Calculated properties

## oxygen vacancy in amorphous InGaZnO₄ (cooling rate 270 K/ps), mean over samples, EF = Ec, versus ½O₂
r²SCAN results
remark: a learned potential made the glass; not checked against measurements
E_form,min + E_mig (long-range), charge +2: 3.36 eV

## Hf₀.₅Zr₀.₅O₂ (polar orthorhombic Pca2₁) doped with Mg on 3.12% of the cation sublattice and charge-balanced by vacancies on 1.56% of O sites, film orientation (111), -2% biaxial strain, Zr₁₆Hf₁₅MgO₆₃ simulation cell, one quasi-random structure
r2SCAN+rVV10 results
average Bader charge of Mg: 1.77 e
average Bader charge of Hf: 2.72 e
average Bader charge of Zr: 2.68 e
average Bader charge of O: -1.36 e

## non-crystalline In–Ga–Zn oxide with [In]:[Ga]:[Zn] = 1:3:2, O atom (bonded to 1 In, 2 Ga and 1 Zn; 3.46 Å from the defect) at interstitial H (charge +1; as a hydroxyl; nearest metals Zn at 2.4 Å, Ga at 2.4 Å, In at 2.7 Å, Zn at 3.1 Å and In at 3.1 Å)
HSE06 on r2SCAN geometries results
remark: such values missed their lab check; a learned potential made the glass
nuclear quadrupole coupling constant C_Q of ¹⁷O: 1.77 MHz

## reaction Co(EtCp)2* → Co(cyclo[C(CHCH3)CHCHCHCH])(EtCp)* + H* on Si-terminated CoSi2(111)
harmonic transition-state theory on optB88-vdW//rev-vdW-DF2 results
remark: the same calculation in rev-vdW-DF2 missed its lab check on barriers; the barrier may be too low, as DFT didn't follow the whole path
log10 k_fwd (s⁻¹) at 200 °C: 0.0
log10 k_fwd (s⁻¹) at 300 °C: 2.2
log10 k_fwd (s⁻¹) at 400 °C: 3.8
log₁₀(k_−1/s⁻¹), reverse step, per site with θ = 1 for each reacting adsorbate, T = 300 °C: 2.8
log10 of the reaction probability per incident gas molecule at 300 °C: -1.1

## α-cristobalite SiO₂(101) with a single-silanol density of 4.9 × 10^14 cm⁻², etch step (*O)2SiF2 + HCl(g) + H2O(g) → (*O)SiClF2 + *OH + H2O(g) (HCl breaking the Si-O back bond, with H2O as the proton's relay; once the site has reacted with 1 HF), 1.63 nm² supercell
r2SCAN+rVV10 results
remark: this method missed its lab check on barriers; a higher saddle may lie on the way; the saddle covers only a later part of the step; the saddle covers only part of the step
activation barrier from the start of the path: 1.01 eV
transition state energy with respect to the separated reactants: -0.02 eV
backward barrier from the adsorbed product state: 0.36 eV

## ZrO₂ in the polar orthorhombic Pca2_1 structure doped with Ge at 6.25% of cation sites and containing uncompensated O vacancies at 1.56% of O sites, fully relaxed, one Zr₃₀Ge₂O₆₃ SQS, uniform switching through the tetragonal P4_2/nmc structure
HSE06 on r2SCAN+rVV10 geometries results
remark: not checked against measurements
energy barrier to polarisation reversal, ΔEb: 21.9 meV per formula unit

## Pca2₁ Hf₀.₇₅Zr₀.₂₅O₂, unstressed, a single quasi-random Hf₂₄Zr₈O₆₄ supercell, uniform P reversal in which polar and spacer layers trade places
r2SCAN+rVV10 results
remark: not checked against measurements
switched charge density along c divided by two (Ps): 53.8 μC/cm²

## the product complex of the gas-phase reaction Hf(CH3)2Cp2 + SiH(NH2)3 → HfH(CH3)Cp2 + Si(CH3)(NH2)3, singlet; second reactant: a molecular model of a hydride on nitride; surface modeled: silicon nitride
ωB97X-D3(BJ) results
S − ΣS(free reactants) at 298 K, 1 bar: -203.3 J/(mol K)
additional inter-reactant Hf–N bond distance: 2.45 angstrom
Mayer bond order of the extra hafnium–nitrogen bond connecting the two reactant fragments: 0.39
total Hirshfeld charge of the reactant 1 fragment: -0.06 e

## amorphous Si₃N₄ surface with 4.3 NH₂ nm⁻² and 4.3 NH nm⁻², reaction N-H* + Ru(tmm)(CO)3 → N-Ru(CO)3(tmm·H)* (Ru(tmm)(CO)3 = tricarbonyl(trimethylenemethane)ruthenium) at a full inhibitor layer of CF3COOH (bound by CF3COOH + NH2* → C2O2F3* + NH3; 3.4 per nm²), less one molecule per cell,, surface cell area 1.16 nm²
HSE06-D3(BJ)//r2SCAN+rVV10 results
remark: not checked against measurements; from a constrained structure, not a true saddle; its edge-sharing tetrahedra may be unusually reactive; one patch of a glass that a learned potential made; the slab has a lower form; the true top may be higher
ETS relative to the separated reactants: 0.60 eV
ETS − EIS, with the adsorbed state as initial state (IS): 1.27 eV
inhibitor-induced shift in transition-state energy (inhibited minus uninhibited surface, each at its best site): 0.25 eV

## V_O point defect at the 180° DW on (010) in o-Hf₀.₅Zr₀.₅O₂ (Pca2_1), with the tetragonal pattern kept and the polar layers in register, cations ordered in planes that alternate along c, at +1% biaxial strain across the polar axis, charge +2, defect at (0.25, 0.75, 0.25) of the non-polar parent's cell, 3-fold O site, one defect per 53 Å² of wall, wall moving with oxygen staying in its cation tetrahedron
PBEsol on r2SCAN+rVV10 geometries results
remark: not checked against measurements
energy barrier for moving the defect-free domain wall over the same wall area: 0.179 eV

## HfCl4 adsorbed on GaN(0001), with three Cl for every four top Ga atoms, coverage 0.95 per nm², intact
RPBE-D3//r2SCAN+rVV10 results
remark: not checked against measurements; the slab has an unscreened polarization field; a bond of the surface opens
binding energy to the surface (negative if bound): -0.07 eV

## a-TiO₂ with a surface OH coverage of 4.1 per nm², reaction O-H* + Mo(MeCp)(CO)2(NO) → O-Mo(CO)2(NO)* + MeCpH (Mo(MeCp)(CO)2(NO) = dicarbonyl(methylcyclopentadienyl)(nitrosyl)molybdenum), at a gas pressure of 10 Pa, in a 1.46 nm² simulation cell
transition-state theory on optB88-vdW//r2SCAN+rVV10 results
remark: r2SCAN+rVV10 missed its lab check on sticking probabilities; one patch of a glass that a learned potential made
Arrhenius activation energy of the reaction from the adsorbed state at 250 °C: 0.89 eV
base-10 logarithm of the unimolecular rate constant from the adsorbed state in s⁻¹ at 250 °C: 4.2
log kb (base 10, backward reaction, s⁻¹) at 250 °C: 7.8
log10 of the reactive uptake coefficient at 250 °C: -5.3

## pair of neutral Al and Mn atoms in vacuum, head-on approach along the lowest potential curve found, at the stated c.m. energy
scalar-relativistic ωB97M-V results
remark: not checked against measurements
classical turning point at 1 eV: 2.020 angstrom
classical turning point at 3 eV: 1.745 angstrom
classical turning point at 10 eV: 1.432 angstrom
classical turning point at 30 eV: 1.163 angstrom
classical turning point at 100 eV: 0.899 angstrom
classical turning point at 300 eV: 0.658 angstrom

## cyclo[C(C)CCHCHCHCH]_ad → CCHCHCHCHCC_ad on the (101̄5) surface of Ru
harmonic transition-state theory on rev-vdW-DF2 results
remark: this method missed its lab check on barriers
log10 k_fwd (s⁻¹) at 200 °C: 4.8
log10 k_fwd (s⁻¹) at 300 °C: 6.3
log10 k_fwd (s⁻¹) at 400 °C: 7.4
300 °C reverse rate constant, log10(k/s⁻¹): 8.4

## a free-standing (112) film of 3 cation layers cut from tetragonal (P42/nmc) ZrO2, indexed on a 3.6 × 3.6 × 5.2 Å cell, bare, held to its symmetry
r2SCAN on r2SCAN+rVV10 geometries results
remark: not checked against measurements; keeps its phase only while its symmetry is held
γ_surf (mean of both faces): 1.8 J/m²
total energy relative to the bulk m-phase (P21/c): 1474.4 meV per cation
magnitude of the vacuum potential step across the slab: 0.00 eV

## Rh(C₂H₄)₂ dissociation into Rh(C₂H₄) and C₂H₄ on the Si-terminated (011) surface of MnP-type RhSi (lattice axes b < a < c)
rev-vdW-DF2 results
remark: this method puts whole depositions too far uphill
reaction energy with each species adsorbed separately: 0.05 eV

## loss of F⁻ from TaHF on gas-phase electron attachment to leave neutral TaH
r2SCAN-D4//ωB97X-D3(BJ) results
remark: not checked against measurements; includes a large, rough spin-orbit shift; a ground state's spin is unsure
0 K thermochemical limit for the reaction: 3.23 eV

## interstitial Co atom in organosilicate glass (SiCOH) with a single methyl group per Si, EF = E_CBM − Eg/2
r2SCAN+rVV10 on r2SCAN geometries results
remark: not checked against measurements; the glass is a bond-switching model; a higher charge may be more stable
thermodynamically stable charge state: 1 e

## 4H-silicon carbide, C self-interstitial (Cᵢ), minimum-energy configuration at every charge state
HSE results
remark: not checked against measurements
P_min (q = +1, EF at VBM), lowest principal value of the elastic dipole tensor Pij (P > 0 for expansion): 7.5 eV
P2 (principal elastic dipole components ordered P1 ≤ P2 ≤ P3, positive = expansive), q = +1, EF = E_VBM: 17.0 eV
largest elastic dipole eigenvalue at charge +1, Fermi energy at the valence-band maximum (positive if the lattice expands): 26.7 eV

## pair of neutral Se and Hf atoms in vacuum, spin-polarized (unrestricted), lowest state found
scalar-relativistic CCSD(T) results
remark: unlike r2SCAN's
N↑ − N↓ at 0.9 Å separation: 0.00
N↑ − N↓ at 1.3 Å separation: 2
N↑ − N↓ at 1.4 Å separation: 0.00

## oxygen interstitial in a TiN(001)/amorphous ZrO₂/TiN(001) sandwich with 5.2 additional oxygen atoms per nm², 2.3 Å into the electrode, measured from interface 1, 8.6×10¹³/cm²
GGA-PBEsol results
remark: one site in one model; the defect moves or rebonds away from this site
charge state of the O atom by Bader charge partitioning: -1.35 e

## interstitial H in a stack of monoclinic HfO₂(010) between TiN(001) electrodes with 7.5 extra O per nm², defect in the m-HfO₂ layer, 8.4 Å away from the electrode's terminating plane at interface 1, at a density of 9.4 × 10¹³ cm⁻²
r²SCAN results
remark: one site in one model; only one void was searched; not checked against measurements
E_f at the electrode's EF (H₂ molecule reference): 0.89 eV

## HfSiO4 (I41/amd), Sb on Si's site
HSE results
remark: this charge state isn't settled
Sb–O nearest-neighbour bond length for charge +1: 1.82 angstrom
Sb dopant offset from the lattice site at q = +1: 0.00 angstrom
Sb–O nearest-neighbour bond length for charge 0: 1.90 angstrom
Sb dopant offset from the lattice site at q = 0: 0.36 angstrom
Sb–O nearest-neighbour bond length for charge -1: 1.97 angstrom
Sb dopant offset from the lattice site at q = -1: 0.53 angstrom

## transition state of the gas-phase reaction MoH2Cp2 + SiF(OSiH3)3 → MoHCp2F + SiH(OSiH3)3, singlet path; second reactant: a molecular model of a fluoride; surface modeled: silica
ωB97X-D3(BJ) results
imaginary frequency ν‡ (absolute value): 272 cm-1
additional inter-reactant Mo–Si bond distance: 3.38 angstrom
Mayer bond order of the extra molybdenum–silicon bond connecting the two reactant fragments: 0.14
total Hirshfeld charge of the reactant 1 fragment: 0.54 e